First-principles data

At the GGA-PBE level, CSi<sub>3</sub>O<sub>8</sub> (Cmmm) shows an electron band mass of 0.55 m0.
At the GGA-PBEsol level, ordered Ga<sub>0.5</sub>Al<sub>0.5</sub>Sb (Cm) ([100] axis strained by +3.6%, remaining dimensions unchanged) shows an electron band mass of 0.03 m0.
According to GGA-PBE, thenardite (Na<sub>2</sub>SO<sub>4</sub>) (Fddd) has an electron band mass of 0.53 m0.
According to r²SCAN, SnSi3C4 (P-43m) has an electron band mass of 0.50 m0.
According to GFN1-xTB (tight binding), B3N2P (Imm2) (-1.6% uniaxial strain along [100]) has an electron band mass of 0.65 m0.
According to GGA-PBEsol, ordered LiCl<sub>0.75</sub>Br<sub>0.25</sub> (C2/m) (biaxial ε<sub>∥</sub> = -1.2%, (010) plane) has an electron band mass of 0.45 m0.
According to mBJ, In<sub>2</sub>GaAlS<sub>5</sub>O (Cm) (-1.2% [010] uniaxial strain) has an electron band mass of 0.25 m0.
According to GGA-PBE, an atomically thin sheet of HfSe<sub>2</sub> (cell parameters taken from HfS<sub>2</sub>) (remark: doubtful: the gap is so narrow that the bands may be inverted) has an electron band mass of 0.27 m0.